Calculated properties

Ga3Y5 (space group P6_3/mcm, #193) by r²SCAN → formation energy -0.58 eV per atom
Y6ZnBi2 (space group P-62m) by r²SCAN → formation energy -0.63 eV per atom
ZnMg2O3 (space group P-3m1, #164) by HSE06 (on a learned potential's structures, which DFT didn't relax again where its forces were small, with any size correction from that potential's own relaxations, and in HSE06's lattice) → HSE06 migration barrier of interstitial Cu along the lowest-energy path 0.147 eV
KTiTaO5 (space group Pnma), (001) surface by r²SCAN → surface formation energy 0.35 J/m2